According to detailed balance with unit sticking on optB88-vdW//rev-vdW-DF2, CH₃CH₂CH₃ adsorption on Si-terminated MnP-type RhSi(011), axes ordered b < a < c (remark: the same calculation in rev-vdW-DF2 missed its lab check on binding energies) has a log10 of the desorption rate constant in s⁻¹ at 200 °C of 10.7, a log10 of the desorption rate constant in s⁻¹ at 300 °C of 11.4 and a log10 of the desorption rate constant in s⁻¹ at 400 °C of 11.8.
According to CCSD(T)//ωB97X-D3(BJ), the removal of PF₃ from gaseous Ru(CO)(PF₃) to leave Ru(CO) (remark: not checked against measurements; some of this molecule's thresholds have a large triples correction; a ground state's spin is unsure) has a 0 K bond dissociation energy of 1.89 eV.
According to HSE06 on r²SCAN geometries, an In atom (neighbours O at 2.11, 2.12, 2.13 and 2.26 Å; nearest metal In at 3.05 Å; 2.15 Å from the defect) with the most spin in its sphere at an O vacancy (charge +1; the missing O was bonded to 2 In and 1 Ga; nearest metals In at 1.9 Å, In at 2.2 Å, Ga at 2.9 Å, Ga at 3.2 Å and Zn at 3.2 Å) in amorphous InGaZnO4 of low density (5.53 g/cm³) (remark: not checked against measurements; a learned potential made the glass; this method's Ga and In couplings were 30 to 70% too small in two measured radicals; the isotropic part lacks core polarization; this form is never the stable one in HSE06) has an isotropic hyperfine parameter a for In-115 of 2629 MHz, a smallest-magnitude principal value of the ¹¹⁵In hyperfine tensor of 2557 MHz, an intermediate-magnitude principal value of the ¹¹⁵In hyperfine tensor of 2560 MHz and a principal value of A(¹¹⁵In) with the largest magnitude of 2769 MHz.
According to ωB97M-V//ωB97X-D3(BJ), gaseous LaCl2(NHMe) (name: dichloro(methylamido)lanthanum) has a La 6s character of the excess-electron orbital in the relaxed anion of 45 %, a La 5d character of the excess-electron orbital in the relaxed anion of 33 %, an added-electron orbital character not attributable to occupied free-atom shells (geometry-optimized anion) of 20 % and a root-mean-square (RMS) radius of the orbital occupied by the extra electron in the geometry-optimized anion of 2.6 Å.
According to r²SCAN+rVV10, GaMe3 adsorbed on bare monoclinic HfO2(-111) (coverage 0.76 per nm², intact) has a min. d(C–Hf), adsorbate C to surface Hf of 2.63 Å, a min. d(Ga–O), adsorbate Ga to surface O of 1.94 Å and a largest Ga-C bond length change, adsorbed minus free molecule of 0.125 Å.
At the r²SCAN+rVV10 level, one Kr atom in Al₂O₃ (amorphous) (energetically preferred site in one glass model, centered 2.25 Å from the nearest atom of the unperturbed network, closest approach Kr–O at 2.58 Å, guest at rest) (remark: a learned potential made the glass) shows an ω_harm of the guest (highest mode, fixed host) of 190 cm⁻¹, a 2nd highest harmonic vibrational wavenumber of the guest in the rigid glass of 130 cm⁻¹ and a rigid-host harmonic frequency ω of guest mode 3 (in descending order of frequency) of 60 cm⁻¹.
According to r²SCAN-D4//ωB97X-D3(BJ), the gas-phase dissociative electron attachment e⁻ + HfCp2Cl → HfCpCl + Cp⁻ (remark: not checked against measurements; a ground state's spin is unsure) has a 0 K thermochemical threshold energy of 2.80 eV.
According to r²SCAN ΔSCF on r²SCAN+rVV10 geometries, a Mo atom (bonded to 6 F, and to Ir of the surface) of intact adsorbed MoF6 on bare Ir(111) (coverage 0.98 per nm²) (remark: its lab check passed, but had no case like this; partly dissociated, with a bond stretched by over 18%; its calibration, in a metal, may not carry over; less sure for a transition metal in a compound) has a Mo 3d5/2 BE (vs. EF, one-point calibration to experiment) of 230.88 eV.
According to r²SCAN+rVV10//rev-vdW-DF2, the Ir(CH₂CHCH)* → Ir* + CH₂CHCH* step on aluminum/iridium-terminated IrAl(110) (remark: the same calculation in rev-vdW-DF2 missed its lab check) has an activation energy (Ea) relative to the adsorbed reactant state of 1.31 eV.
According to optB88-vdW//rev-vdW-DF2, the reaction NO* → N* + O* on Co(0001) (remark: not checked against measurements) has a reaction energy at infinite separation of the adsorbed species of -1.66 eV.
According to RPBE on r²SCAN geometries, Mo at the Cu position (Mo_Cu) in tetragonal copper dialuminide (I4/mcm, no. 140) (remark: not checked against measurements) has a solution energy of Mo relative to bulk Mo and bulk Cu of 1.11 eV.
According to PW6B95-D3(BJ)//ωB97X-D3(BJ), the gas-phase oxidative addition Rh(C2H4)Cp + CH3CH2I → Rh(C2H4)(C2H5)CpI (remark: the same calculation in ωB97M-V missed its lab check on activation energies; backside and radical paths weren't searched) has a H(TS) − H(separated reactants) at 298 K on the singlet (S = 0) surface of 2.1 kJ/mol.
According to r²SCAN+rVV10, a single Mo adatom on Ru(0001) with Sb in a quarter of its top layer (remark: not checked against measurements; the program warned about an electronic state; the slab's magnetism may be an artefact; the added element's arrangement is assumed) has an adatom migration barrier for hopping in the most favourable direction of 1.109 eV and an Ea (exchange mechanism, adatom with surface atom) of 0.924 eV.
According to HSE06 ΔSCF, an N atom (bonded to 1 H at 1.02 Å and 2 Si at 1.70 to 1.72 Å; at the interface) in a stack of Si₃N₄/Si(001) interface (remark: atoms' shifts narrowly missed their lab check; one small model of the interface) has a ΔBE(N 1s) vs. the amorphous Si₃N₄ interior mean of -0.51 eV.
According to r²SCAN ΔSCF, an O atom (of a hydroxyl; neighbours Ga at 2.01 Å (which has 4 O), Zn at 2.07 Å (4 O), In at 2.27 Å (5 O); H at 1.013 Å; 1.01 Å from the defect) at interstitial H (charge +1; as a hydroxyl; nearest metals Ga at 2.4 Å, In at 2.6 Å, In at 2.6 Å, Zn at 2.7 Å and Zn at 2.9 Å) in amorphous 1:3:6 indium-gallium-zinc oxide (remark: a learned potential made the glass; without the cell's charged background, about 0.2 eV higher per unit of positive charge) has an O 1s chemical shift in binding energy, referenced to the average of all O sites in the defect-free film of 1.49 eV.
According to DD-r²SCAN, Zn at the La position (Zn_La) in hexagonal lanthanum oxide (P3̄m1, no. 164) (net spin moment: 1 μB for charge 0, 0 μB for charge -1) (remark: the same atoms are lower as another defect; such values missed their lab check) has a vertical photoluminescence energy for electron capture at charge 0 of 3.53 eV and an E_abs for electron photoemission to the conduction band from q = -1 (vertical) of 5.78 eV.
According to PBEsol + Boltzmann transport with a constant mean free path, orthorhombic Ca₂Pt₂Cd (Immm, no. 71) (structure optimized with r2SCAN, axes chosen so that c > b > a) (remark: the same calculation in r2SCAN missed its lab check) has an ordinary Hall coefficient R0 at 295 K in a weak field parallel to a (negative for electron-like carriers) of -0.772 ×10⁻¹⁰ m³/C, an ordinary Hall coefficient R0 at 295 K in a weak field parallel to b (negative for electron-like carriers) of -1.76 ×10⁻¹⁰ m³/C, an ordinary weak-field Hall coefficient at 295 K with the field along the c axis (negative for electron-like carriers) of -1.19 ×10⁻¹⁰ m³/C and a low-field ordinary Hall constant at 295 K, averaged over field directions (positive if hole-like) of -1.24 ×10⁻¹⁰ m³/C.
According to HSE06 ΔSCF on r²SCAN geometries, a P–F defect pair (P_Si–F_O) in α-quartz silica (charge -2, atom: P with 2 O at 1.67 Å and 1 Si at 2.44 Å, part of the defect) (remark: such values missed their lab check, which had only other elements) has a P 2p BE shift referenced to the phosphorus-on-silicon defect with charge +1 of -7.38 eV.
At the PBEsol + Kubo-Greenwood level, carbon atoms inserted at random interstitial positions in cubic rhodium aluminide (Pm3̄m, no. 221) (mean over directions with stationary atoms, 2.8 defects for every 100 sites of the host lattice) (remark: not checked against measurements; a cell changed shape, which a film might not allow) shows an electrical resistivity in the T → 0 limit of 42.1 uOhm cm and a ρ_res/c (c = defect concentration) of 15 μΩ cm per % of sites.
According to r2SCAN, hexagonal Zr₂SbP (P6₃/mmc, no. 194) (cell and coordinates from the r²SCAN meta-GGA) has a ρλ along the a axis at constant λ of 34.8 ×10⁻¹⁶ Ω m², a product of bulk resistivity and electron mean free path for current along c, with constant mean free path of 46.9 ×10⁻¹⁶ Ω m² and a ρλ product (constant mean free path, from the direction-averaged conductivity) of 38.0 ×10⁻¹⁶ Ω m².
At the r²SCAN+rVV10 level, anatase TiO2 with 1 Sr for Ti and 2 Ta for Ti in 16 formula units (lowest arrangement found, stress-free, space group C2, the ideal anatase cell's axes a ≤ b) (remark: not checked against measurements) shows a lattice constant a of 3.793 Å, a b lattice parameter of 3.793 Å, a c of 10.101 Å, a cell volume divided by the number of formula units of 36.34 Å³ and a maximum angular distortion of the unit cell from 90° of 0.2 deg.
At the ωB97M(2)//PBE0-D3(BJ) level, the gas-phase reaction Al(CH3CH2CH2CH2)(CH3)2 → Al(CH3)2 + CH3CH2CH2CH2 (remark: not checked against measurements) shows a 298 K enthalpy of reaction of 335.1 kJ/mol.
According to r²SCAN+rVV10, one In atom on free-standing graphene with a single C vacancy under 6% biaxial tensile strain (relaxed adsorption geometry) (remark: this method missed its lab check) has a distance of the atom from the monolayer mid-plane of 0.94 Å.
At the r²SCAN+rVV10//rev-vdW-DF2 level, Al(Me-amd)Cl* + Cl* formation from Al(Me-amd)Cl₂* on the Al/Co-terminated (110) facet of CoAl (Me-amd: N,N'-dimethylacetamidinate) (remark: the same calculation in rev-vdW-DF2 missed its lab check; close to its periodic image, so may depend on the cell's size; the slab's lower magnetic state isn't used) shows an activation energy (Ea) relative to the adsorbed reactant state of 0.21 eV and an apparent activation barrier, referenced to the gas-phase reactant of -2.15 eV.
At the transition-state theory on optB88-vdW//r²SCAN+rVV10 level, the reaction N-H* + MoCl5 → N-MoCl4* + HCl at a full inhibitor layer of benzotriazole (bound by benzotriazole + NH2* → C6H4N3* + NH3; 3.4 per nm²) on a-Si₃N₄ with 4.3 NH₂/nm² and 4.3 NH/nm² (in-plane cell area 1.16 nm², pressure of the gas 10 Pa) (remark: not checked against measurements; a higher saddle may lie on the way; an unconfirmed saddle; its edge-sharing tetrahedra may be unusually reactive; one patch of a glass that a learned potential made; other bonds change too; the by-product is still bonded; the slab has a lower form; with estimated vibrations) shows a log₁₀ of the net reaction rate per surface site (s⁻¹) at 250 °C, side reactions ignored of -18.6, a log₁₀ of the net reaction rate per surface site (s⁻¹) at 400 °C, side reactions ignored of -14.9 and a log₁₀ of the net reaction rate per surface site (s⁻¹) at 550 °C, side reactions ignored of -12.6.
At the ωB97M-V/SMD//B3LYP-D4 level, the sixth intermediate in the aqueous cleavage of the Si-N bond of Si(NH2)3-NHSiH3 (a cluster model of silicon nitride) by acid hydrolysis with H3O⁺ (3 further explicit waters, etchant at 1 mol/L, associative path; at this point: adduct) shows a Si–N(leaving group) Wiberg bond index of 0.40, an IAO atomic charge at the Si centre of 1.73 e and a net atomic charge of the leaving N from IAO population analysis of -0.92 e.
According to DD-RSH-CAM, Cr on Zn's site in ZnTe (F-43m) (remark: this charge state isn't settled) has a shortest Cr–Te separation, defect charge +1 of 2.68 Å, an off-centre displacement of the Cr atom at charge +1 of 0.05 Å, a shortest Cr–Te separation, defect charge 0 of 2.69 Å and an off-centre displacement of the Cr atom at charge 0 of 0.02 Å.
At the HSE06 ΔSCF on r²SCAN geometries level, H in an interstitial position (Hᵢ) in cubic scandium oxide (Ia3̄, no. 206) (charge -1, atom: O with 4 Sc at 2.03 to 2.14 Å, 2.3 Å from the defect) (remark: such values missed their lab check) shows an EB(O 1s) − EB(O 1s, perfect crystal) of -0.37 eV.
According to PBEsol + Boltzmann transport with a constant mean free path, cubic CsHgCl₃ (cell and coordinates from the r²SCAN meta-GGA) (remark: not checked against measurements; without dispersion, so weakly bound layers or chains may lie too far apart; its Fermi surface is small, so slight doping could change this greatly; it has a gap, or nearly one, in some functional, so may be no metal) has a transverse orbital magnetoresistance ratio averaged over three axes for field times mean free path of 100 T nm of 3.1 %, a transverse orbital magnetoresistance ratio averaged over three axes for field times mean free path of 1000 T nm of 81 %, an orbital Δρ∥/ρ0 averaged over three axes at Bℓ = 100 T·nm of 0.19 % and an orbital Δρ∥/ρ0 averaged over three axes at Bℓ = 1000 T·nm of 0.80 %.
At the r2SCAN level, a Zn atom (neighbours O at 1.95, 1.96, 2.05 and 2.18 Å; H at 1.83 Å; nearest metal Zn at 2.76 Å; 1.83 Å from the defect) at an O vacancy holding one H (charge -1; as H on metal; the missing O was bonded to 3 In and 1 Zn; nearest metals In at 1.7 Å, In at 2.3 Å, In at 2.5 Å, In at 2.5 Å and Zn at 3.5 Å) in a-In-Zn-O (cation ratio In:Zn = 1:1) (remark: not checked against measurements; a learned potential made the glass; it may ionize in a larger cell; metals trap two of the electrons, and in HSE06 such forms are almost never as stable as charge +1; without the cell's charged background, about 0.2 eV higher per unit of positive charge; with the core hole its sign may differ) shows an initial-state zinc 1s core-electron binding energy minus its mean value in the film without defects of 0.15 eV and a Zn 1s binding energy shift in the initial-state approximation, relative to the same atom without the defect of 0.21 eV.
At the r²SCAN+rVV10 level, the reaction Si-O + H2O → Si-OH + H-O of one molecule with one Si-O bond in F-doped silicon oxide (SiOF) with 7 at.% F (amorphous Si₃₆F₈O₆₈ model) (TS structure for a 1.62 Å scissile bond chosen as representative, where the attacked silicon has 4 O ligands and the leaving oxygen binds 2 Si at 135° to the bond) (remark: the glass is a bond-switching model) shows a Bader effective charge of the Si being attacked of 3.27 e, a leaving O Bader charge of -1.54 e, a Bader charge of the oxygen from the molecule of -1.37 e and a Bader effective charge of the H atom that undergoes transfer of 0.65 e.
At the scalar-relativistic PBE0 level, a neutral H atom interacting with a neutral Sn atom in vacuum (lowest electronic state found, head-on collision, vs. center-of-mass energy) (remark: not checked against measurements) shows a classical turning point at 1 eV of 1.238 Å, a classical turning point at 3 eV of 1.154 Å, a classical turning point at 10 eV of 0.984 Å, a classical turning point at 30 eV of 0.768 Å, a classical turning point at 100 eV of 0.527 Å and a classical turning point at 300 eV of 0.3547 Å.